DFT results

PBE0-D3(BJ)//ωB97X-D3(BJ) run on the gas-phase ion-pair formation e⁻ + HfEtCl → HfEt⁺ (rearranged) + Cl⁻ + e⁻ (remark: not checked against measurements; the spin-orbit correction may lower a closed shell slightly too much) finished: thermochemical threshold energy at 0 K = 7.87 eV
r2SCAN+rVV10 run on Cu(111) (clean surface), reaction HfCp(NMe2)3 → Hf(C5H5)(NMe2)2* + NMe2* (HfCp(NMe2)3 = (cyclopentadienyl)tris(dimethylamido)hafnium) at a full inhibitor layer of hexafluoroacetylacetone (enol) (bound by Hhfac → C5HO2F6* + ½ H2; 2.7 per nm²), less one molecule per cell,, 1.48 nm² cell (remark: an unconfirmed saddle; the inhibitors move aside, over an unknown barrier) finished: reacting Hf-N distance at the transition state = 3.17 Å, reacting N-Cu distance at the transition state = 1.95 Å
rev-vdW-DF2 run on reaction TaNBr* → TaN* + Br* on N-terminated ε-TaN(10-11) (remark: this method missed its lab check) finished: activation barrier from the adsorbed reactant = 0.38 eV
hybrid DFT (HSE06) run on tetragonal barium titanium oxide, barium-site arsenic (remark: the perfect host is probably unstable at 0 K) finished: distance from the As atom to its nearest neighbour, O (charge +3) = 1.73 Å, displacement of the As atom from the lattice site (charge +3) = 1.41 Å, distance from the As atom to its nearest neighbour, O (charge +2) = 1.83 Å, displacement of the As atom from the lattice site (charge +2) = 1.17 Å, distance from the As atom to its nearest neighbour, O (charge +1) = 1.83 Å, displacement of the As atom from the lattice site (charge +1) = 0.96 Å
DFT (PBEsol) run on β-Si3N4(0001) (NH2: 6.0 nm⁻², NH: 6.0 nm⁻²), band of the N-H stretch of hydrogen-bonded NH bonded to Hf and Si (one mode per cell) at the reacting site after the step N-H* + Hf(MeCp)2Me(OMe) → N-Hf(MeCp)2(OMe)* + CH4, 1.5 nm² cell (remark: not checked against measurements; the product may have lower forms; rough, from few k-points) finished: infrared intensity (per cell, summed over both in-plane directions) = 550 km/mol
DFT (r2SCAN) run on wurtzite aluminum nitride, nitrogen vacancy, in its lowest form at each charge (remark: not checked against measurements) finished: lowest principal value of the elastic dipole (positive if it expands the crystal) (charge 0) = -3.7 eV, middle principal value of the elastic dipole (positive if it expands the crystal) (charge 0) = -2.3 eV, highest principal value of the elastic dipole (positive if it expands the crystal) (charge 0) = 5.1 eV
ωB97M-V//ωB97X-D3(BJ) run on Mg(NH2)⁻ + Cl dissociation channel of isolated MgCl(NH2)⁻ (remark: not checked against measurements) finished: dissociation energy at 0 K = 4.34 eV
r2SCAN+rVV10 run on bare Rh(111) slab, surface Rh atom (bonded to H and 9 Rh; level with the adsorbate-free surface's top heavy atom; one of 3 alike) beside the adsorbed product of the step N2H4 → NHNH2* + H* (N2H4 dissociates at a bond to H), coverage 1.01 per nm² (remark: the product may have lower forms) finished: bond length Rh-H = 1.84 Å, shortest bond length Rh-Rh = 2.65 Å, longest bond length Rh-Rh = 2.73 Å
DFT (r2SCAN) run on polar orthorhombic (Pca21) ZrO2 with Al on 18.8% of the cation sites and compensating vacancies on 4.69% of the O sites, stress-free, one quasi-random Zr26Al6O61 cell, single domain, axis 1 the long one and 3 along the polarization as counted from fluorite (remark: not checked against measurements; the polar phase is strongly distorted; functionals disagree widely) finished: piezoelectric constant e33 = -0.55 C/m²
HSE06 ΔSCF on r2SCAN geometries run on amorphous indium-zinc oxide (5:1 In:Zn), O atom (neighbours In at 2.14 Å (which has 6 O), In at 2.20 Å (5 O), In at 2.21 Å (6 O), In at 2.23 Å (6 O); 3.87 Å from the defect) at interstitial H (charge -1; as H on metal; nearest metals In at 1.9 Å, In at 2.0 Å, In at 2.7 Å, In at 2.9 Å and In at 3.4 Å) (remark: not checked against measurements; a learned potential made the glass; usually not the lowest form at this charge; includes a lasting rearrangement of the glass; without the cell's charged background, about 0.2 eV higher per unit of positive charge) finished: core-level O 1s binding-energy shift (relative to its element's mean in the defect-free film) = -0.07 eV
harmonic transition-state theory on optB88-vdW//rev-vdW-DF2 run on elementary step CH2CHCHCH* + * → CHCHCHCH* + H* on Mo(110) (remark: the same calculation in rev-vdW-DF2 missed its lab check on barriers) finished: log10 of the forward rate constant in s⁻¹ (200 °C) = 10.8, log10 of the forward rate constant in s⁻¹ (300 °C) = 11.2, log10 of the forward rate constant in s⁻¹ (400 °C) = 11.5, log10 of the backward rate constant in s⁻¹ (300 °C, per site at unit coverages) = 4.9
DFT (r2SCAN) run on tungsten mononitride (WN) (Pm-3m, #221), H bound to the W vacancy, H next to 3 W, host N displaced off the lattice sites finished: Bader charge of H = -0.49 e, Bader volume of H = 7.1 Å³
ωB97M(2)//PBE0-D3(BJ) run on gas-phase reaction [BMe2(NEtMe)]2 → 2 BMe2(NEtMe) (remark: not checked against measurements) finished: dissociation enthalpy at 298 K = 41.3 kJ/mol
LAK on r2SCAN geometries run on amorphous indium-zinc oxide (1:2 In:Zn), Zn atom (bonded to 4 O; 3.91 Å from the defect) at interstitial H (charge +1; as a hydroxyl; nearest metals Zn at 2.4 Å, Zn at 2.6 Å, Zn at 2.6 Å, Zn at 2.6 Å and Zn at 2.7 Å) (remark: such values missed their lab check; a learned potential made the glass; the structure isn't a minimum in HSE06) finished: quadrupole coupling C_Q of ⁶⁷Zn = -21.5 MHz
rev-vdW-DF2 on r2SCAN+rVV10 geometries run on one Zr atom on free-standing graphene with a single C vacancy (remark: the same calculation in r2SCAN+rVV10 missed its lab check) finished: binding energy (at its deepest site, against the free atom, positive if bound) = 8.71 eV, energy relative to the free atom (at the transition state for passing through) = -3.69 eV, energy relative to an adatom on the pristine sheet (at its deepest site) = -6.56 eV, energy relative to an adatom on the pristine sheet (at the transition state for passing through) = -1.54 eV
optB88-vdW//rev-vdW-DF2 run on the reaction SiFI2* → SiI2* + F* on Si-terminated CoSi2(111) (remark: the same calculation in rev-vdW-DF2 missed its lab check) finished: activation barrier from the adsorbed reactant = 0.50 eV